DFT results

When ordered Mg₂.₅Cd₂.₅Y [Pmma, orthorhombic] (m/n superlattice, m = 2, n = 2) is calculated with r2SCAN, the energy of formation is -0.2 eV/atom.

We ran MACE-MPA-0 (machine-learned potential) on BaPtGaSn2 [I4mm] and found that its shear modulus (Hill average) is 27.86 GPa, its Young's modulus (Hill average) is 71.81 GPa, its elastic constant C11 is 92.07 GPa, its elastic constant C12 is 31.12 GPa, its elastic constant C13 is 42.28 GPa and its elastic constant C33 is 95.59 GPa.